- interstitial O atom at the (131) twin interface of TiSi2 (C54), one solute atom per 0.73 nm², Miller indices for the setting with short a, intermediate b and long c: r2SCAN (remark: not checked against measurements) lowest segregation energy relative to an interstitial site in bulk TiSi2 (negative = favored) -1.13 eV